When the second transition state in the aqueous cleavage of the Al-N bond of Al(OH)2(H2O)-NH2 (a cluster model of AlN) by HF (3 further explicit waters, etchant at 1 mol/L, a path on which the metal first binds the new group; at this point: Al-N breaks) is calculated with ωB97M-V/SMD//B3LYP-D4, the Wiberg bond index of the Al–N bond to the leaving group is 0.09, the q_IAO(central Al) is 1.57 e and the leaving N atom charge (IAO) is -0.84 e.